First-principles data

| Formula | Space group | Theory | Crystallographic density Dx [g/cm^3] | Mean nearest-neighbour (NN) spacing [angstrom] | Lattice parameter a [angstrom] | b lattice parameter [angstrom] | Unit-cell parameter c [angstrom] | Average bond length from Si to its 3 closest atoms [angstrom] |
|---|---|---|---|---|---|---|---|---|
| GePb₃SiC₄Sn | P1, no. 1 | DFT (r2SCAN) | 8.170 | 2.126 | 5.280 | 6.297 | 6.454 | 1.909 |